Task: estimate the r2SCAN result for amorphous Fe0.61Ta0.2Cr0.19 (remark: a learned potential made the glass; some cells are partly ordered).
Answer: harmonic phonon specific heat at 500 K 0.303 kJ/(kg K) and harmonic phonon specific heat at 600 K 0.306 kJ/(kg K)

Q: What does r2SCAN+rVV10 give for amorphous hafnium silicon oxynitride (Hf0.74Si0.26O0.938N0.708) (remark: a learned potential made the glass)?
A: The harmonic phonon specific heat at 500 K is 0.346 kJ/(kg K) and the harmonic phonon specific heat at 600 K is 0.361 kJ/(kg K).

Q: What does r2SCAN+rVV10 give for amorphous aluminum lanthanum oxynitride (Al0.95La0.05O0.6N0.6) (remark: a learned potential made the glass)?
A: The harmonic phonon specific heat at 100 K is 0.190 kJ/(kg K), the harmonic phonon specific heat at 150 K is 0.345 kJ/(kg K), the harmonic phonon specific heat at 200 K is 0.487 kJ/(kg K), the harmonic phonon specific heat at 250 K is 0.605 kJ/(kg K), the harmonic phonon specific heat at 300 K is 0.699 kJ/(kg K) and the harmonic phonon specific heat at 400 K is 0.828 kJ/(kg K).

Q: What does r2SCAN+rVV10 give for amorphous Se0.73Ge0.27 (remark: a learned potential made the glass)?
A: The harmonic phonon specific heat at 100 K is 0.215 kJ/(kg K), the harmonic phonon specific heat at 150 K is 0.260 kJ/(kg K), the harmonic phonon specific heat at 200 K is 0.284 kJ/(kg K), the harmonic phonon specific heat at 250 K is 0.296 kJ/(kg K), the harmonic phonon specific heat at 300 K is 0.304 kJ/(kg K) and the harmonic phonon specific heat at 400 K is 0.312 kJ/(kg K).

Task: estimate the r2SCAN+rVV10 result for amorphous silicon calcium oxynitride (Si0.66Ca0.34O1.087N0.382) (remark: a learned potential made the glass).
Answer: harmonic phonon specific heat at 100 K 0.263 kJ/(kg K), harmonic phonon specific heat at 150 K 0.414 kJ/(kg K), harmonic phonon specific heat at 200 K 0.537 kJ/(kg K), harmonic phonon specific heat at 250 K 0.636 kJ/(kg K), harmonic phonon specific heat at 300 K 0.718 kJ/(kg K) and harmonic phonon specific heat at 400 K 0.837 kJ/(kg K)

Task: estimate the r2SCAN+rVV10 result for amorphous Si oxynitride with 90% N (remark: a learned potential made the glass).
Answer: harmonic phonon specific heat at 100 K 0.158 kJ/(kg K), harmonic phonon specific heat at 150 K 0.307 kJ/(kg K), harmonic phonon specific heat at 200 K 0.450 kJ/(kg K), harmonic phonon specific heat at 250 K 0.576 kJ/(kg K), harmonic phonon specific heat at 300 K 0.684 kJ/(kg K) and harmonic phonon specific heat at 400 K 0.847 kJ/(kg K)

Task: estimate the r2SCAN+rVV10 result for amorphous silicon lanthanum oxynitride (Si0.76La0.24O1.414N0.31) (remark: a learned potential made the glass).
Answer: harmonic phonon specific heat at 100 K 0.204 kJ/(kg K), harmonic phonon specific heat at 150 K 0.310 kJ/(kg K), harmonic phonon specific heat at 200 K 0.397 kJ/(kg K), harmonic phonon specific heat at 250 K 0.469 kJ/(kg K), harmonic phonon specific heat at 300 K 0.528 kJ/(kg K) and harmonic phonon specific heat at 400 K 0.617 kJ/(kg K)

Q: What does r2SCAN+rVV10 give for amorphous Zn0.55Sn0.21Ga0.13Al0.11O1.33 (remark: a learned potential made the glass)?
A: The harmonic phonon specific heat at 100 K is 0.207 kJ/(kg K), the harmonic phonon specific heat at 150 K is 0.302 kJ/(kg K), the harmonic phonon specific heat at 200 K is 0.375 kJ/(kg K), the harmonic phonon specific heat at 250 K is 0.430 kJ/(kg K), the harmonic phonon specific heat at 300 K is 0.471 kJ/(kg K) and the harmonic phonon specific heat at 400 K is 0.522 kJ/(kg K).

Q: What does r2SCAN+rVV10 give for amorphous Sb55Ge10Te26Se9 (remark: a learned potential made the glass)?
A: The harmonic phonon specific heat at 100 K is 0.177 kJ/(kg K), the harmonic phonon specific heat at 150 K is 0.197 kJ/(kg K), the harmonic phonon specific heat at 200 K is 0.206 kJ/(kg K), the harmonic phonon specific heat at 250 K is 0.210 kJ/(kg K), the harmonic phonon specific heat at 300 K is 0.212 kJ/(kg K) and the harmonic phonon specific heat at 400 K is 0.215 kJ/(kg K).

Task: estimate the r2SCAN+rVV10 result for amorphous zinc indium tin oxide (In/(Zn+In+Sn) = 0.13, Sn/(Zn+In+Sn) = 0.08) (remark: a learned potential made the glass).
Answer: harmonic phonon specific heat at 100 K 0.215 kJ/(kg K), harmonic phonon specific heat at 150 K 0.306 kJ/(kg K), harmonic phonon specific heat at 200 K 0.373 kJ/(kg K), harmonic phonon specific heat at 250 K 0.422 kJ/(kg K), harmonic phonon specific heat at 300 K 0.456 kJ/(kg K) and harmonic phonon specific heat at 400 K 0.497 kJ/(kg K)

Q: What does r2SCAN+rVV10 give for amorphous germanium-silicon-sulfur (50 at.% Ge, 20 at.% Si and 30 at.% S) (remark: a learned potential made the glass)?
A: The harmonic phonon specific heat at 100 K is 0.249 kJ/(kg K), the harmonic phonon specific heat at 150 K is 0.330 kJ/(kg K), the harmonic phonon specific heat at 200 K is 0.379 kJ/(kg K), the harmonic phonon specific heat at 250 K is 0.409 kJ/(kg K), the harmonic phonon specific heat at 300 K is 0.429 kJ/(kg K) and the harmonic phonon specific heat at 400 K is 0.451 kJ/(kg K).

Q: What does r2SCAN+rVV10 give for amorphous Hf0.85La0.15Ox (remark: a learned potential made the glass)?
A: The harmonic phonon specific heat at 100 K is 0.121 kJ/(kg K), the harmonic phonon specific heat at 150 K is 0.177 kJ/(kg K), the harmonic phonon specific heat at 200 K is 0.221 kJ/(kg K), the harmonic phonon specific heat at 250 K is 0.253 kJ/(kg K), the harmonic phonon specific heat at 300 K is 0.276 kJ/(kg K) and the harmonic phonon specific heat at 400 K is 0.306 kJ/(kg K).